single Zn dopant replacing a host atom 4.6 Å under the Nb(110) surface / BEEF-vdW on rescaled rev-vdW-DF2 geometries (remark: the same calculation in rev-vdW-DF2 missed its lab check on pure metals) / energy to replace one niobium atom with zinc using the elemental solids as reservoirs: 0.07 eV
S in place of one Mo atom 5.0 Å below the Si-terminated tetragonal MoSi2(112) surface, S relaxes off the site / rev-vdW-DF2 (remark: this method missed its lab check on pure metals) / substitution energy ΔE_sub (S reservoir: H2S gas minus H2, Mo reservoir: solid Mo): 4.45 eV
single Al dopant replacing a host atom 4.1 Å under the Cu(111) surface / BEEF-vdW on rescaled rev-vdW-DF2 geometries (remark: the same calculation in rev-vdW-DF2 missed its lab check on pure metals) / energy to replace one copper atom with aluminum using the elemental solids as reservoirs: -0.68 eV
Mo_Si in NiSi2(111) (Si termination, depth 3.0 Å), Mo shifts off the site during geometry optimization / rev-vdW-DF2 (remark: this method missed its lab check on pure metals) / energy to replace one silicon atom with molybdenum using the elemental solids as reservoirs: 0.97 eV / segregation energy E_seg with respect to the same type of site at a depth of 4.6 Å (negative if this site is favoured): 0.14 eV
F_Si in CoSi2(111) (Si termination, depth 4.5 Å), F shifts off the site during geometry optimization / RPBE on rescaled rev-vdW-DF2 geometries (remark: the same calculation in rev-vdW-DF2 missed its lab check on pure metals; the thin clean slab is slightly more stable with its upper planes slid) / F_Si defect formation energy with chemical potentials fixed by gas-phase HF minus ½ H2 for F and the elemental solid for Si: 2.93 eV / segregation energy E_seg with respect to the same type of site at a depth of 6.1 Å (negative if this site is favoured): -0.14 eV
substitutional Ga at the Co site 3.0 Å below the Co/Si-terminated CoSi(100) surface / BEEF-vdW on rescaled rev-vdW-DF2 geometries (remark: the same calculation in rev-vdW-DF2 missed its lab check on pure metals; the clean slab may be magnetic; metastable, as a structure with a displaced host atom lies lower) / substitutional formation energy E_f (μ_Ga from gaseous GaH3 minus 3/2 H2, μ_Co from ferromagnetic solid Co): 0.77 eV
F in place of one Rh atom in the top plane of the stepped Rh(211) surface, F relaxes off the site / rev-vdW-DF2 (remark: this method missed its lab check on pure metals) / F_Rh defect formation energy with chemical potentials fixed by gas-phase HF minus ½ H2 for F and the elemental solid for Rh: -0.02 eV / segregation energy E_seg with respect to the same type of site at a depth of 4.5 Å (negative if this site is favoured): -3.69 eV
substitutional Au on the Ta site in amorphous Ta4N5, site average / RPBE on r2SCAN geometries (remark: not checked against measurements; a learned potential made the glass) / E_sub with μ_Au and μ_Ta set to the bulk elements: 2.68 eV
Ir on Ta's site in amorphous Ta50N32O18, mean over sites / DFT (r2SCAN) (remark: not checked against measurements; a learned potential made the glass) / E_sub with μ_Ir and μ_Ta set to the bulk elements: 1.50 eV
Al_Si in δ-Ni2Si(100) (Ni termination, depth 0.6 Å), cell edges b₀ < a₀ < c₀ / rev-vdW-DF2 (remark: this method missed its lab check on pure metals; the clean slab may be magnetic) / energy to replace one silicon atom with aluminum using the elemental solids as reservoirs: 0.33 eV
Al in place of one Ru atom 4.2 Å below the Ru(0001) surface / r2SCAN+rVV10 on rescaled rev-vdW-DF2 geometries (remark: the same calculation in rev-vdW-DF2 missed its lab check on pure metals) / energy to replace one ruthenium atom with aluminum using the elemental solids as reservoirs: -0.65 eV
Al in place of one N atom 2.4 Å below the N-terminated ε-TaN(10-11) surface / BEEF-vdW on rescaled rev-vdW-DF2 geometries (remark: the same calculation in rev-vdW-DF2 missed its lab check on pure metals; metastable, as a structure with a displaced host atom lies lower) / substitution energy (Al taken from solid Al, N returned to gaseous NH3 minus 3/2 H2): 6.41 eV / segregation energy E_seg with respect to the same type of site at a depth of 4.8 Å (negative if this site is favoured): -1.33 eV
IrSi(011) slab containing one Si_Ir antisite defect 0.6 Å from its Si-terminated surface, silicon atom shifts off its nominal site on relaxing, crystal axes b < a < c / RPBE on rescaled rev-vdW-DF2 geometries (remark: the same calculation in rev-vdW-DF2 missed its lab check on pure metals; metastable, as the impurity lies lower away from the site) / energy to replace one iridium atom with silicon using the elemental solids as reservoirs: 0.87 eV
single O-for-Si substitution in the terminating Si plane of NbSi2(10-12), O shifts off the site during geometry optimization / rev-vdW-DF2 (remark: this method missed its lab check on pure metals) / substitution energy ΔE_sub (O reservoir: H2O gas minus H2, Si reservoir: solid Si): -0.43 eV / segregation energy E_seg with respect to the same type of site at a depth of 4.1 Å (negative if this site is favoured): -3.02 eV
Ge in place of one Si atom 3.2 Å below the Si-terminated Mo3Si(110) surface / rev-vdW-DF2 (remark: this method missed its lab check on pure metals) / energy to replace one silicon atom with germanium using the elemental solids as reservoirs: 0.64 eV
single Ga-for-Si substitution in the terminating Si plane of PtSi(011), cell edges b₀ < a₀ < c₀ / r2SCAN+rVV10 on rescaled rev-vdW-DF2 geometries (remark: the same calculation in rev-vdW-DF2 missed its lab check on pure metals) / Ga-on-Si defect formation energy E_f (chemical potentials: gas-phase GaH3 − 3/2 H2 for Ga, elemental solid for Si): -1.87 eV / segregation energy E_seg with respect to the same type of site at a depth of 5.1 Å (negative if this site is favoured): 0.00 eV
P in place of one N atom 2.1 Å below the TiN(100) surface / RPBE on rescaled rev-vdW-DF2 geometries (remark: the same calculation in rev-vdW-DF2 missed its lab check on pure metals) / substitution energy (P taken from gaseous PH3 minus 3/2 H2, N returned to gaseous NH3 minus 3/2 H2): 3.10 eV / segregation energy E_seg with respect to the same type of site at a depth of 4.3 Å (negative if this site is favoured): -0.02 eV
Al in place of one Ni atom in the top plane of the ferromagnetic Ni(111) surface / r2SCAN+rVV10 on rescaled rev-vdW-DF2 geometries (remark: the same calculation in rev-vdW-DF2 missed its lab check on pure metals) / reaction energy for substituting Al for Ni, consuming solid Al and forming ferromagnetic solid Ni: -1.62 eV / segregation energy E_seg with respect to the same type of site at a depth of 4.0 Å (negative if this site is favoured): -0.18 eV
Cl in place of one Si atom 5.4 Å below the Si-terminated C49-TiSi2(021) surface, axes a < c < b / rev-vdW-DF2 (remark: this method missed its lab check on pure metals; the real surface would probably be partly covered by its own adatoms) / Cl_Si defect formation energy with chemical potentials fixed by gas-phase HCl minus ½ H2 for Cl and the elemental solid for Si: 2.55 eV
substitutional Sb at the Ti site 4.0 Å below the Al-terminated Al3Ti(110) surface, Sb shifts off the site during geometry optimization / r2SCAN+rVV10 on rescaled rev-vdW-DF2 geometries (remark: the same calculation in rev-vdW-DF2 missed its lab check on pure metals) / Sb-on-Ti defect formation energy E_f (chemical potentials: gas-phase SbH3 − 3/2 H2 for Sb, elemental solid for Ti): 1.34 eV
single Cl-for-Al substitution in the terminating Al plane of Al3Ta(110), Cl shifts off the site during geometry optimization / r2SCAN+rVV10 on rescaled rev-vdW-DF2 geometries (remark: the same calculation in rev-vdW-DF2 missed its lab check on pure metals) / Cl_Al defect formation energy with chemical potentials fixed by gas-phase HCl minus ½ H2 for Cl and the elemental solid for Al: -0.11 eV / segregation energy E_seg with respect to the same type of site at a depth of 5.3 Å (negative if this site is favoured): -4.30 eV
single Pt dopant replacing a host atom 2.4 Å under the Al(111) surface / rev-vdW-DF2 (remark: this method missed its lab check on pure metals) / energy to replace one aluminum atom with platinum using the elemental solids as reservoirs: -1.76 eV
Si on Ti's site in amorphous TiSi, mean over sites / DFT (r2SCAN) (remark: not checked against measurements; a learned potential made the glass) / E_sub with μ_Si and μ_Ti set to the bulk elements: 1.71 eV
Ga_Ni defect 4.2 Å beneath the Al/Ni-terminated (110) surface of NiAl / RPBE on rescaled rev-vdW-DF2 geometries (remark: the same calculation in rev-vdW-DF2 missed its lab check on pure metals) / substitutional formation energy E_f (μ_Ga from gaseous GaH3 minus 3/2 H2, μ_Ni from ferromagnetic solid Ni): 0.70 eV